{"formula": "MoSi2", "sg": "I4/mmm", "case": "free-standing 1.13 nm thick (110) film, 5 atomic layers, with 5.6 O atoms/nm² adsorbed in an ordered layer on the top face", "xc": "RPBE on rescaled r²SCAN geometries", "density of states at the Fermi level (per atom of the conductor) [states/(eV atom)]": 0.289}
{"formula": "aqueous-phase hydrolysis of the Si-Ge linkage by water in the SiH(GeH3)(OH)-GeH3 cluster representing SiGe", "case": "adduct-free direct route in pure H₂O, 3 explicit waters in addition to the reactants", "xc": "LC-ωPBE-D3(BJ)/SMD//B3LYP-D4", "remark": "this method missed its lab check; in ωB97M-V/SMD it lies below a neighboring minimum, so is no barrier from that side", "Gibbs energy of the second transition state relative to the separated reactants (H transfer, 25 °C) [kJ/mol]": 71.9}
{"formula": "pair of neutral Fe and Tl atoms in vacuum", "case": "lowest-energy electronic solution found, vs. two non-interacting atoms", "xc": "scalar-relativistic ωB97M-V", "remark": "not checked against measurements", "interaction energy (0.35 Å apart) [eV]": 7555.9, "interaction energy (0.4 Å apart) [eV]": 5145.9, "interaction energy (0.45 Å apart) [eV]": 3632.0, "interaction energy (0.5 Å apart) [eV]": 2629.4, "interaction energy (0.6 Å apart) [eV]": 1415.1, "interaction energy (0.7 Å apart) [eV]": 786.6}
{"formula": "Li/V co-doped rocksalt AlN with 4.17% Li and 4.17% V on the cation sites", "case": "stress-free, Al44Li2V2N48 SQS supercell, one configuration", "xc": "HSE06 on r²SCAN+rVV10 geometries", "remark": "the same calculation in r2SCAN+rVV10 missed its lab check", "energy relative to the wurtzite phase [meV per formula unit]": 245.1}
{"formula": "Cu2O(100) surface bearing 5.6 bridging OH groups per nm², representing the native oxide of copper", "case": "reaction O-[C6H11]* + HfCl4 → O-HfCl3* + [C6H11]Cl at a full inhibitor layer of 3-hexyne (bound by hexyne + H* → C6H11*; 2.8 per nm²), less one molecule per cell,, 1.43 nm² supercell", "xc": "HSE06-D3(BJ)//r²SCAN+rVV10", "remark": "not checked against measurements; a higher saddle may lie on the way; a surface atom is drawn up, over an unknown barrier; an unconfirmed saddle; other bonds change too", "transition-state energy (relative to the separated reactants) [eV]": 2.55, "activation barrier (from the adsorbed state) [eV]": 3.75}
{"formula": "monoclinic P21/c Hf0.5Zr0.5O2 with uncompensated V_O on 3.12% of the O sites", "case": "in-plane lattice fixed to the polar phase's (001) plane at 0% biaxial strain, most stable orientation of this phase, one Hf16Zr16O62 special quasirandom structure", "xc": "HSE06 on r²SCAN+rVV10 geometries", "remark": "not checked against measurements", "calculated band gap (counting any defect levels) [eV]": 1.75}
{"formula": "low-density non-crystalline InGaZnO4 (mass density 4.75 g/cm³)", "case": "In atom (bonded to 5 O at 2.06 to 2.22 Å), defect-free quenched configuration #5", "xc": "r2SCAN", "remark": "such values missed their lab check, which had only other elements; a learned potential made the glass", "quadrupole coupling C_Q of ¹¹⁵In [MHz]": -176, "field-gradient asymmetry η": 0.69}
{"formula": "gaseous InHBr2", "case": "name: dibromohydridoindium", "xc": "binary-encounter-Bethe (BEB) theory on Hartree-Fock orbitals with an ωB97M-V threshold", "remark": "not checked against measurements", "peak total electron-impact ionization cross section [Å²]": 12.2, "electron energy at the peak of the ionization cross section [eV]": 64}
{"formula": "gaseous CH2CHI", "case": "p = 10 Pa, p(N2) = 100 Pa", "xc": "unimolecular rate theory on ωB97M(2)//PBE0-D3(BJ)", "remark": "the same calculation in ωB97M-V missed its lab check on main-group rates; faster routes may be missing", "log10 of an upper bound on the total one-step unimolecular decomposition rate in s⁻¹ (100 °C)": -23.4, "log10 of an upper bound on the total one-step unimolecular decomposition rate in s⁻¹ (200 °C)": -15.6, "log10 of an upper bound on the total one-step unimolecular decomposition rate in s⁻¹ (300 °C)": -10.6, "log10 of an upper bound on the total one-step unimolecular decomposition rate in s⁻¹ (400 °C)": -7.1, "temperature at which an upper bound on the total one-step unimolecular decomposition rate reaches 0.01 s⁻¹ [°C]": 640}
{"formula": "amorphous InGaZnO_x (In/Ga/Zn molar ratio 10/1/1)", "case": "O atom (bonded to 2 In and 1 Ga; to 3 In and 1 Ga without the defect; 3.79 Å from the defect) at interstitial H (charge +1; as a hydroxyl; nearest metals In at 2.5 Å, In at 2.6 Å, In at 2.8 Å, In at 2.9 Å and In at 2.9 Å)", "xc": "r2SCAN", "remark": "not checked against measurements; a learned potential made the glass; the structure isn't a minimum in HSE06; includes a lasting rearrangement of the glass; without the cell's charged background, about 0.2 eV higher per unit of positive charge; with the core hole its sign may differ", "initial-state O 1s binding-energy shift (relative to its element's mean in the defect-free film) [eV]": 0.38, "initial-state O 1s binding-energy shift (relative to the same atom without the defect) [eV]": 0.07}
{"formula": "conversion of adsorbed Mo(NH2)Cl3 to adsorbed Mo(HCl)(NH)Cl2 on Mo/N-terminated β-Mo2N(001)", "xc": "rev-vdW-DF2", "remark": "this method missed its lab check", "activation barrier from the adsorbed reactant [eV]": 2.80}
{"formula": "an isolated pair of neutral Zr and Nb atoms", "case": "lowest electronic state found, spin-unrestricted", "xc": "scalar-relativistic r²SCAN", "net number of unpaired spins (1.4 Å apart)": 1, "net number of unpaired spins (1.5 Å apart)": 1, "net number of unpaired spins (1.6 Å apart)": 1, "net number of unpaired spins (2 Å apart)": 3}
{"formula": "MoF6 on β-Si3N4(0001) with 6.0 F and 6.0 NH per nm²", "case": "molecular adsorbate, areal density 0.67 nm⁻²", "xc": "RPBE-D3//r²SCAN+rVV10", "remark": "not checked against measurements; the gap nearly closes, so it's sensitive to the cell and method", "adsorption energy (negative if bound) [eV]": -0.35}
{"formula": "Σ3 (111)[1-10] symmetric tilt grain boundary in bcc Mo", "case": "mode I loading normal to the GB, 0 K, lateral lattice clamped, bicrystal with 30 sites, narrowest span 4.5 Å, interboundary distance 14 Å, 450 eV cutoff", "xc": "RPBE", "remark": "not checked against measurements; usually a few % past an instability", "ideal tensile strength (the highest normal stress) [GPa]": 33.9}
{"formula": "amorphous InGaZnO_x (In/Ga/Zn molar ratio 1/3/6)", "case": "Zn atom (bonded to 4 O at 1.90 to 2.04 Å) (the lower in coupling of 2 such), defect-free quenched configuration #1", "xc": "r2SCAN", "remark": "such values missed their lab check; a learned potential made the glass", "quadrupole coupling C_Q of ⁶⁷Zn [MHz]": 23.8, "field-gradient asymmetry η": 0.64}
{"formula": "alpha-quartz silica", "sg": "P3_221, trigonal", "case": "osmium incorporated on the silicon sublattice (Os_{Si}), M_tot = 1 μ_B at q = +1, M_tot = 0 μ_B at q = 0", "xc": "DD-r²SCAN", "remark": "the spin is unsure; such values missed their lab check", "emission width at 0 K (electron capture at charge +1) [eV]": 0.57, "emission width at 0 K (hole capture at charge 0) [eV]": 0.59}
{"formula": "antipolar orthorhombic (Pbca) HfO2 with Gd on 3.12% of the cation sites and F on 1.56% of the anion sites", "case": "stress-free, one quasi-random Hf31GdO63F cell", "xc": "LDA", "remark": "not checked against measurements", "shortest edge of the pseudocubic cell [Å]": 4.962, "middle edge of the pseudocubic cell [Å]": 5.016, "longest edge of the pseudocubic cell [Å]": 5.186}
{"formula": "2H-WSe2", "sg": "P63/mmc", "case": "Ti on W's site, 2H polytype, at the measured lattice, charge -2, atom: W with 6 Se at 2.52 to 2.53 Å, 3.3 Å from the defect", "xc": "r2SCAN", "Bader charge of W (ground state) [e]": 1.05, "change in the Bader charge of W (from the perfect crystal) [e]": -0.03}
{"formula": "an O vacancy holding one H in amorphous In-Ga-Zn oxide (In:Ga:Zn = 2:3:1)", "case": "charge 0, with H bonded to Ga at 1.67 Å, and 2.43 Å from the nearest O", "xc": "r2SCAN", "remark": "a learned potential made the glass", "Bader charge of H [e]": -0.50}
{"formula": "lone indium adatom on suspended monolayer 1H-MoS2 with one Mo and three of its coordinating S atoms missing, cut from the upper surface", "case": "landing site when arriving from above, periodic 77-atom sheet", "xc": "r²SCAN+rVV10", "highest filled level relative to the vacuum (on the atom's side) [eV]": -5.36, "lowest empty level relative to the vacuum (on the atom's side) [eV]": -4.90}
{"formula": "C at 12.3 atoms per nm² sandwiched between hcp Ru(0001) leads", "case": "layers listed bottom to top, close-packed directions aligned", "xc": "r²SCAN + Landauer transport", "remark": "this method missed its lab check on sharp joins of pure metals; an idealized interface", "specific resistance [fΩ m²]": 0.554, "mean electron reflection probability [%]": 48.5, "Landauer conductance per area [×10¹⁵ S/m²]": 0.8746}
{"formula": "SiHF2* → SiF2* + H* on the Si-terminated tetragonal WSi2(112) surface", "xc": "rev-vdW-DF2", "remark": "this method missed its lab check", "activation barrier from the adsorbed reactant [eV]": 0.61}
{"formula": "vacuum-separated Hf0.5Zr0.5O2 (111) slab containing 5 cation layers and constructed from the monoclinic structure (space group P21/c)", "case": "Hf and Zr on alternate atomic planes, top and bottom surfaces each with 1 × (2 F in place of one O) per 49 Å² cell", "xc": "r²SCAN+rVV10", "remark": "the same calculation in HSE06 missed its lab check; the k-mesh can miss a band edge", "ionisation energy (from the bulk band edge, face with the higher vacuum level) [eV]": 7.98, "ionisation energy (from the bulk band edge, face with the lower vacuum level) [eV]": 7.96}
{"formula": "FSG (SiOF) with 7 at.% F (modeled as Si36F8O68)", "case": "one Cl2 molecule, energetically preferred site in one glass model, centered 3.38 Å from the nearest atom of the unperturbed network, closest approach Cl–F at 2.82 Å, guest at rest", "xc": "r²SCAN+rVV10", "remark": "the glass is a bond-switching model", "Bader charge of the molecule [e]": 0.01, "bond length in the molecule [Å]": 1.985, "largest displacement of an atom of the glass [Å]": 0.09, "strain energy of the glass [eV]": 0.01}
{"formula": "gas-phase dissociation Ir(MeCp)(cod)⁻ → Ir(cod)⁻ + MeCp", "case": "cod: 1,5-cyclooctadiene", "xc": "ωB97M-V//ωB97X-D3(BJ)", "remark": "not checked against measurements; the ion is at best metastable", "dissociation energy at 0 K [eV]": 3.89}
{"formula": "vacuum-separated ZrO2 (-111) slab containing 6 cation layers and constructed from the monoclinic structure (space group P21/c)", "case": "Sr-doped at the slab center, 1 Sr on Zr sites and 1 oxygen vacancy per 44 Å², unpassivated", "xc": "r²SCAN+rVV10", "remark": "not checked against measurements; the k-mesh can miss a band edge", "ionisation energy (face with the higher vacuum level) [eV]": 6.86, "ionisation energy (face with the lower vacuum level) [eV]": 6.82, "electron affinity (face with the higher vacuum level) [eV]": 3.19, "electron affinity (face with the lower vacuum level) [eV]": 3.16, "calculated band gap (counting any surface states) [eV]": 3.66}
{"formula": "elementary step CH3CCHCCH2* → CH3CCHCCH* + H* at the Ni/Si-terminated (111) surface of NiSi", "xc": "harmonic transition-state theory on optB88-vdW//rev-vdW-DF2", "remark": "the same calculation in rev-vdW-DF2 missed its lab check on barriers", "log10 of the forward rate constant in s⁻¹ (200 °C)": 4.5, "log10 of the forward rate constant in s⁻¹ (300 °C)": 6.1, "log10 of the forward rate constant in s⁻¹ (400 °C)": 7.3, "log10 of the backward rate constant in s⁻¹ (300 °C, per site at unit coverages)": 3.3}
{"formula": "the fourth transition state in the aqueous cleavage of the Si-O bond of Si(OH)2(O⁻)-OSiH3 (a cluster model of SiO2 in an alkali) by water (helped by H3PO4)", "case": "3 further explicit waters, etchant at 1 mol/L, associative path; at this point: Si-O breaks", "xc": "B3LYP-D4/C-PCM", "Si-O distance (bond to the leaving group) [Å]": 2.254, "magnitude of the imaginary frequency [cm-1]": 152}
{"formula": "Si(111), with one H on each top Si atom, after replacing 2.6 H per nm² by F", "case": "removal of one surface atom as SiF(g), 1.15 nm² cell", "xc": "r²SCAN+rVV10", "remark": "not checked against measurements; an upper bound", "removal energy (at the easiest site found, with any ligands taken from the surface) [eV]": 6.30}
{"formula": "rutile germania", "case": "carbon interstitial defect (C_{i}), using elemental reference phases for the atomic chemical potentials", "xc": "rev-vdW-DF2 with HSE06 band edges", "remark": "a lower state may be missing; an unsure finite-size correction; not checked against measurements", "formation energy with Fermi level in mid gap [eV]": 3.46, "most stable charge with Fermi level in mid gap [e]": 4}
{"formula": "Sr-site co-substituted SrTiO3 perovskite (1 Bi + 1 Na, 4-f.u. cell)", "case": "most stable configuration found, stress-free, Pm symmetry, pseudocubic setting (a ≤ b ≤ c)", "xc": "LDA", "remark": "the same calculation in r2SCAN+rVV10 missed its lab check; the cell is polar, so this may be a frozen ferroelectric's response; omits the quantum motion that keeps real SrTiO3 non-polar", "soft-mode frequency along a [cm-1]": 76, "soft-mode frequency along b [cm-1]": 82, "soft-mode frequency along c [cm-1]": 76, "soft-mode share of the ionic permittivity along a": 0.21, "soft-mode share of the ionic permittivity along b": 0.26, "soft-mode share of the ionic permittivity along c": 0.28}
{"formula": "H_i near the interface of Si0.5Ge0.5 pseudomorphically grown on Si(001)", "case": "0.0 Å into the Si from interface 1, bonded to 1 Ge + 1 Si at charge +1, bonded to 1 Si at charge -1", "xc": "HSE06", "remark": "one site in one model; one charge is only metastable; this method missed its lab check", "transition level above valence band of Si0.5Ge0.5 (0/-1) [eV]": -0.02, "transition level below conduction band of Si0.5Ge0.5 (0/-1) [eV]": 0.76, "transition level above valence band of Si (0/-1) [eV]": 0.49, "transition level below conduction band of Si (0/-1) [eV]": 0.64}